Computed values

Within hybrid DFT (HSE06), Ti substituting for Bi in LaBiAl2O6 in Imm2 (1 in 4) (remark: doubtful: the result may have an error that comes from the set-up or the analysis) is found to have an average distance from the impurity site to the 12 nearest atoms of 2.557 angstrom.